Computed values

Compound, System, Functional, Effective coordination number of hafnium, Average bond length l_av of Hf [Å], Effective coordination number of zirconium, Average bond length l_av of Zr [Å], Effective coordination number of oxygen, Average bond length l_av of O [Å]
Hf0.5Zr0.5O2 in space group Pca2₁ (No. 29), "on a (101) polar-phase template at -2% epitaxial strain, in its own energetically favored orientation, one Hf16Zr16O64 quasirandom configuration", r2SCAN+rVV10, 6.8, 2.119, 6.8, 2.131, 3.4, 2.123